DFT results

Compound	Symmetry	System	Theory	Remark	Result
the gas-phase reaction Ti(CH3CH(CH3)O)4 → Ti(CH3CH(CH3)O)3 + CH3CH(CH3)O	-	-	RPBE//PBE0-D3(BJ)	not checked against measurements	ΔH_rxn at 298 K 344.9 kJ/mol
zinc blende gallium(III) arsenide	F4̄3m	complex formed by an As vacancy and H at an interstitial site, charge +1, spin 1/2, about Cs symmetry, nucleus: As with 4 Ga at 2.45 Å, 6.22 Å from the atom with the most spin	r2SCAN on HSE06 geometries	this charge is never the stable one; rough, as it's sensitive to the k-mesh	CQ(⁷⁵As) 6.62 MHz
a-InGaZnO₄ obtained at a quenching rate of 3 K ps⁻¹	-	O atom (neighbours Ga at 1.94 Å (which has 5 O), Ga at 1.99 Å (5 O), In at 2.24 Å (5 O), In at 2.30 Å (6 O); 1.74 Å from the defect) at an O vacancy (charge +2; the missing O was bonded to 3 Ga; nearest metals Ga at 1.7 Å, Ga at 2.1 Å, Ga at 2.7 Å, Ga at 2.7 Å and In at 3.3 Å)	HSE06 on r2SCAN geometries	such values missed their lab check; a learned potential made the glass; includes a lasting rearrangement of the glass	¹⁷O quadrupole coupling constant (C_Q) 3.18 MHz; electric field gradient asymmetry parameter 0.58
B3 aluminium phosphide	-	Ni at an interstitial site, μi = μi(pure element) for every species	r2SCAN with HSE06 band edges	a lower state may be missing; not checked against measurements	formation energy (EF = Eg/2) 0.95 eV; equilibrium charge state for a mid-gap Fermi level 0.00 e
a-InGaZnO (In:Ga:Zn = 2:1:1)	-	In atom (with a share of the trapped electrons; neighbours O at 2.11, 2.18, 2.18 and 2.30 Å; nearest metal In at 2.89 Å; 2.71 Å from the defect) at interstitial H (charge -1; as a hydroxyl; nearest metals Ga at 2.4 Å, Ga at 2.7 Å, In at 2.7 Å, Ga at 2.8 Å and Ga at 3.1 Å)	r²SCAN	not checked against measurements; a learned potential made the glass; the structure isn't a minimum in HSE06; it may ionize in a larger cell; metals trap two of the electrons, and in HSE06 such forms are almost never as stable as charge +1; without the cell's charged background, about 0.2 eV higher per unit of positive charge; with the core hole its sign may differ	initial-state In 1s core-level binding energy shift relative to the In average in the defect-free film 0.22 eV; initial-state ΔBE(In 1s) vs. the same atom without the defect 0.06 eV
orthorhombic Hf₀.₅Zr₀.₅O₂(100) slab supported on non-crystalline SiO₂	-	Si atom (bonded to 3 O at 1.62 to 1.65 Å and 1 Si at 2.46 Å; 1.3 Å from the defect's centre; 3.6 Å into the amorphous SiO2 from the interface) at an O vacancy (charge 0; 4.6 Å into the amorphous SiO2 from the interface) in a stack	HSE06 ΔSCF	atoms' shifts narrowly missed their lab check; one small model of the interface; the alloy is an ordered stand-in; the frozen core made Si's shifts 12% too large in test molecules	Si 2p binding energy shift relative to the average inside the defect-free amorphous SiO₂ -0.39 eV
perovskite SrTiO3 with 1 La for Sr and 1 Al for Ti in 4 formula units	-	lowest arrangement found, (001) film clamped to the lattice of LaNiO3, space group P2, pseudocubic axes a ≤ b	PBEsol on r2SCAN+rVV10 geometries	not checked against measurements; for one orientation of the dopants	a-axis Born effective charge averaged over the Sr atoms 2.58 e; site-averaged b-axis Born effective charge of strontium 2.51 e; average c-axis Born charge of strontium 2.67 e; a-axis Born effective charge averaged over the La atoms 4.09 e; site-averaged b-axis Born effective charge of lanthanum 4.39 e; average c-axis Born charge of lanthanum 4.37 e
ZnTe	F-43m	coherent twin boundary on (111), a rotation twin, under 3% tensile strain along the plane's normal, counting the work against that constant stress, repeated every 36 Å	HSE06 on r2SCAN geometries	not checked against measurements; a shift away from the gap comes only from the repetition	calculated band gap reduction 0.001 eV; valence band maximum relative to that of the perfect crystal 0.005 eV; CBM shift relative to the perfect crystal 0.004 eV
single gas-phase pair of neutral Mg and Cs atoms	-	lowest electronic state found, relative to the separated-atom limit	scalar-relativistic r2SCAN	not checked against measurements	two-body interaction energy at 1.1 Å separation 88.38 eV; two-body interaction energy at 1.2 Å separation 64.19 eV; two-body interaction energy at 1.3 Å separation 47.24 eV; two-body interaction energy at 1.4 Å separation 34.87 eV; two-body interaction energy at 1.5 Å separation 25.73 eV; two-body interaction energy at 1.6 Å separation 19.02 eV
zinc-blende SiGe	F-43m	interstitial Zn, an ordered alloy, in its lowest form at each charge	DD-r2SCAN	not checked against measurements	relaxation volume in charge state 0 13.2 Å³; formation energy sensitivity to equibiaxial tensile strain in the (001) plane for the defect with charge 0, ∂E_form/∂ε -93 meV/%; slope of defect formation energy vs. axial tensile strain, uniaxial stress in the [110] direction, q = 0 -45 meV/%
β-trisilicon tetranitride	-	complex formed by B on the Si site and a N vacancy, global-minimum configuration found for each charge state	HSE06	not checked against measurements	lowest principal value of the force dipole tensor at defect charge q = 0 (positive when it dilates the crystal) -18.9 eV; median of the three elastic dipole tensor eigenvalues for the defect with charge 0 (positive when the crystal tends to expand) -18.7 eV; highest principal component of the elastic dipole tensor, P_max (charge state 0, positive for expansion of the host) -3.1 eV
pyridine adsorbed on Si(111), with one CH3 on each top Si atom	-	undissociated, 0.87 molecules/nm²	r2SCAN+rVV10	-	E_def(surface) 0.00 eV; adsorbate preparation energy 0.00 eV; interaction energy of adsorbate and substrate frozen in their adsorbed geometries -0.34 eV; Ec^nl contribution to E_ads -0.23 eV
gaseous SnH2(NMe2)2	-	name: bis(dimethylamido)dihydridotin	ωB97M-V//ωB97X-D3(BJ)	-	E(cation//cation) − E(cation//neutral) -0.67 eV
bare Ru(0001)	-	Si atom (in C2H6NSi; bonded to N, and to 3 Ru of the surface) of reacted SiH3(NMe2) (split into C2H6NSi (on Ru) and 3 × H (on Ru)), coverage 0.99 per nm²	PBEsol ΔSCF on r2SCAN+rVV10 geometries	its lab check passed, but had no case like this; other products may be lower	Si 2p3/2 XPS peak position on a Fermi-referenced binding-energy scale calibrated with one measured line 99.65 eV
amorphous In-Ga-O with In:Ga = 1:1	-	O atom (neighbours Ga at 1.82 Å (which has 4 O), Ga at 1.90 Å (3 O), In at 2.14 Å (4 O); 2.92 Å from the defect) at an O vacancy (charge +1; the missing O was bonded to 3 Ga; nearest metals Ga at 1.9 Å, Ga at 2.1 Å, Ga at 2.3 Å, Ga at 3.3 Å and In at 3.4 Å)	LAK on r2SCAN geometries	not checked against measurements; a learned potential made the glass; the structure isn't a minimum in HSE06; it may ionize in a larger cell; this form is never the stable one in HSE06	isotropic hyperfine interaction constant of the ¹⁷O nucleus -70.1 MHz; smallest-magnitude principal component of the oxygen-17 hyperfine interaction -61.9 MHz; intermediate-magnitude principal component of the oxygen-17 hyperfine interaction -62.0 MHz; principal ¹⁷O HFCC (largest in magnitude) -86.4 MHz
gaseous Ru(iPrCp)⁻	-	triplet, anion of: (isopropylcyclopentadienyl)ruthenium	PBE0-D3(BJ)//ωB97X-D3(BJ)	a ground state's spin is unsure	change in electronic energy from triplet to quintet 0.01 eV
a-SiO₂ with an OH site density of 4.1 sites/nm²	-	reaction O-H* + HfCl4 → O-HfCl3* + HCl at a full inhibitor layer of HCOOH (bound by HCOOH + OH* → CHO2* + H2O; 4.1 per nm²), less one molecule per cell,, A = 1.45 nm² per cell	HSE06-D3(BJ)//r2SCAN+rVV10	not checked against measurements; one patch of a glass that a learned potential made; the slab has a lower form	transition-state energy referenced to the reactants at infinite separation -0.37 eV; ETS − EIS, with the adsorbed state as initial state (IS) 0.70 eV; TS energy on the inhibited surface relative to that on the uninhibited surface, each at its best site 0.36 eV; adsorbed-product state energy with respect to the isolated reactants -0.72 eV; overall energy change of reaction from isolated reactants to isolated products -0.34 eV
isolated Mn adatom on single-layer MoS₂	-	-	PBEsol	the same calculation in r2SCAN+rVV10 missed its lab check on metal adatoms; functionals disagree on its spin	atomic adsorption energy with respect to the isolated atom (negative means binding) -1.659 eV
gaseous Si(vinyl)4	-	-	PBE0-D3(BJ)	-	dipole moment 0.25 D; HOMO eigenvalue -7.65 eV; calculated ε_LUMO − ε_HOMO 6.91 eV; zero-point vibrational energy (ZPVE) 449.7 kJ/mol; molar entropy under standard conditions of pressure, 298 K 450 J/(mol K); harmonic wavenumber of the strongest infrared band 745 1/cm
first intermediate in the aqueous cleavage of the B-O bond of B(OH)2-OSi(OH)3 (a cluster model of borosilicate glass) by water (helped by H2SO4)	-	3 further explicit waters, etchant at 1 mol/L, its parts already together, associative path; at this point: adduct	B3LYP-D4/C-PCM	-	length of the B–O bond to the leaving group 1.462 Å
gas-phase reaction Zr(iPr)(OMe)3 → ZrH(OMe)3 + propene	-	-	r2SCAN-D4//PBE0-D3(BJ)	not checked against measurements	heat of reaction at 298 K (ΔH, negative if exothermic) 107.0 kJ/mol
C15 Laves phase BaPt₂	-	at the r2SCAN equilibrium geometry	LAK + Boltzmann transport with a constant relaxation time	the same calculation in r2SCAN missed its lab check on Hall coefficients for a constant mean free path; the mean Hall coefficient's sign depends on the scattering that is assumed	ordinary low-field Hall coefficient RH at 295 K (negative for electrons) 3.55 ×10⁻¹⁰ m³/C
orthorhombic Hf₀.₅Zr₀.₅O₂ sandwiched between W(001) electrodes with 6.0 additional O atoms/nm²	-	O atom (bonded to 1 W at 1.85 Å and 1 Hf at 1.95 Å with an angle of 127°; 2.7 Å from the defect's centre; 1.5 Å into the orthorhombic Hf0.5Zr0.5O2 from the electrode's outer plane that the polarization points away from) at F on O's site (1.9 Å into the orthorhombic Hf0.5Zr0.5O2 from the electrode's outer plane that the polarization points away from) in a stack	PBEsol ΔSCF on r2SCAN geometries	atoms' shifts narrowly missed their lab check; one small model of the interface; the stack has a lower, rebuilt form	change in the same atom's O 1s binding energy on introducing the defect 0.22 eV; initial-state contribution to the O 1s core-level shift relative to the same atom without the defect 0.07 eV; core-hole screening contribution to the O 1s shift with respect to the same atom in the absence of the defect 0.15 eV
clean cobalt (0001) surface	-	tricarbonyl(trimethylenemethane)ruthenium adsorbed on a full inhibitor layer of acetic acid (bound by AcOH → C2H3O2* + ½ H2; 6.8 per nm²), less one molecule per cell,, A = 1.47 nm² per cell	transition-state theory on r2SCAN+rVV10	not checked against measurements; with estimated vibrations	decadic logarithm of the molecular desorption rate constant in s⁻¹ at 150 °C 12.9